{"formula": "Dy2MgS4", "sg": "Pbam, no. 55", "xc": "r2SCAN", "energy of formation [eV/atom]": -2.15}
{"formula": "ZnGa2HfS6", "sg": "C2/c", "xc": "r2SCAN+rVV10", "energy of formation [eV/atom]": -1.04}